{"compound": "C5Hf4Zr", "space_group": "#87", "method": "isotropic Eliashberg theory in r²SCAN", "superconducting transition temperature from isotropic Eliashberg theory [K]": 0.0}
{"compound": "As2MgNi5", "space_group": "#139", "method": "r²SCAN", "net magnetization [μB per atom]": 0.00}
{"compound": "CuInS5Zn3", "space_group": "#1", "method": "perturbation theory (r²SCAN)", "high-frequency dielectric constant used as input to AMSET": 6.2}
{"compound": "GaNaP", "space_group": "#12", "method": "HSE", "net magnetization [μB per atom]": 0.00}